Compound, Symmetry, Case, Theory, Result
ordered TiTe₁.₅Se₁.₅, Pm, -, SCAN+rVV10, DOS within ~0.4 eV of E_F 0.262 states/eV per atom
AuCo₄Zr, F4̄3m, "neutral antisite Co on the Au sublattice, supercell size: 24 atoms", r2SCAN+rVV10, DOS within ~0.4 eV of E_F 0.977 states/eV per atom; spin polarisation near the Fermi level -55.34 %; total spin moment m_s of the cell 26.44 μ_B; highest spin moment of any atom 1.922 μ_B
CuNb₄Si, P4/mcc, -, DFT-PBEsol, DOS within ~0.4 eV of E_F 0.872 states/eV per atom
ScNiAl, P31m, "Ga substituting for Al, 1 in 9", DFT-PBEsol, DOS within ~0.4 eV of E_F 0.705 states/eV per atom